| crystal | symmetry | case | theory | remark | result |
|---|---|---|---|---|---|
| 1T-TiLiSe2 | - | - | PBEsol | - | density of electronic states g(E) within roughly 0.2 eV on either side of the Fermi level 0.563 states/eV per atom; Fermi velocity averaged over the Fermi surface 3.494 10⁵ m/s; direction-averaged Drude plasma frequency 3.538 eV; Drude plasma frequency for light polarized in the basal plane 4.109 eV; Drude plasma energy ħω_p along the c axis 1.945 eV; direction-averaged resistivity scaling figure of merit (ρ0λ) 15.36 10⁻¹⁶ Ω m² |
| Heusler InAg2Sc | - | - | LDA | - | density of electronic states g(E) within roughly 0.2 eV on either side of the Fermi level 0.411 states/eV per atom; Fermi velocity averaged over the Fermi surface 6.150 10⁵ m/s |
| PbCdSe2 | P4mm | at 2 GPa | LDA | - | density of electronic states g(E) within roughly 0.2 eV on either side of the Fermi level 0.209 states/eV per atom; Fermi velocity averaged over the Fermi surface 4.786 10⁵ m/s |
| NiCuAgPt | Pmmm | on the lattice of PtAgCuAl | r²SCAN | doubtful: the average over energy may be far from the value at the Fermi level itself, and can even change the other way | density of electronic states g(E) within roughly 0.2 eV on either side of the Fermi level 0.847 states/eV per atom |
| titanium dichloride (TiCl2) | P-3m1 | - | rVV10 | - | density of electronic states g(E) within roughly 0.2 eV on either side of the Fermi level 0.762 states/eV per atom; Fermi velocity averaged over the Fermi surface 2.850 10⁵ m/s; near-EF spin polarization 13.91 %; highest spin moment of any atom 0.230 Bohr magnetons |
| ZrNiAl-type AlPdY | - | - | PBE | - | density of electronic states g(E) within roughly 0.2 eV on either side of the Fermi level 0.728 states/eV per atom |
| VHfS2Se2 | - | sheet, +2% uniaxial strain along a shortest lattice vector | PW91 | - | density of electronic states g(E) within roughly 0.2 eV on either side of the Fermi level 0.507 states/eV per atom; near-EF spin polarization 79.35 %; highest spin moment of any atom 1.076 Bohr magnetons |
| WNbSe3Te | P3m1 | +2% uniaxial strain along [1-100], other dimensions held | rev-vdW-DF2 | - | density of electronic states g(E) within roughly 0.2 eV on either side of the Fermi level 0.543 states/eV per atom; energy difference ΔE with respect to the unstrained lattice 3.791 meV per atom; axial stress under uniaxial loading (tensile positive) 2.865 GPa |
| SnPbLi2S5 | P3m1 | - | LDA | - | density of electronic states g(E) within roughly 0.2 eV on either side of the Fermi level 0.240 states/eV per atom |
| NbTa2N3 | P-6 | - | revPBE | - | density of electronic states g(E) within roughly 0.2 eV on either side of the Fermi level 0.102 states/eV per atom |
| titanium monoselenide (TiSe) | P63/mmc | - | PBEsol | - | density of electronic states g(E) within roughly 0.2 eV on either side of the Fermi level 0.587 states/eV per atom; Fermi velocity averaged over the Fermi surface 2.678 10⁵ m/s |
| ZnPbTe2 | R-3m | on the lattice of SnZnTe2 | RPBE | - | density of electronic states g(E) within roughly 0.2 eV on either side of the Fermi level 0.174 states/eV per atom; Fermi velocity averaged over the Fermi surface 5.858 10⁵ m/s |
| RhBaSrO4 | I4mm | +2.4% biaxial strain in the (001) plane | r²SCAN | doubtful | density of electronic states g(E) within roughly 0.2 eV on either side of the Fermi level 0.477 states/eV per atom; near-EF spin polarization -86.26 %; highest spin moment of any atom 0.705 Bohr magnetons |
| β-SrSi2 | I41/amd | - | PBEsol | - | density of electronic states g(E) within roughly 0.2 eV on either side of the Fermi level 0.273 states/eV per atom; direction-averaged Drude plasma frequency 3.588 eV; Drude plasma frequency for light polarized in the basal plane 3.905 eV; Drude plasma energy ħω_p along the c axis 2.850 eV; direction-averaged resistivity scaling figure of merit (ρ0λ) 24.82 10⁻¹⁶ Ω m²; in-plane ρλ product 21.64 10⁻¹⁶ Ω m² |
| BiSnCuPd | Pmm2 | - | WC | - | density of electronic states g(E) within roughly 0.2 eV on either side of the Fermi level 0.475 states/eV per atom |
| Cd2Hf3Ca3C2 | P-4m2 | - | PBEsol | - | density of electronic states g(E) within roughly 0.2 eV on either side of the Fermi level 0.864 states/eV per atom |